DFT results

In₂Al₂AsP₃ in P3m1, trigonal by PET-MAD-S 1.6+D3(BJ) (machine-learned potential) → mean atomic volume 23.3 A^3/atom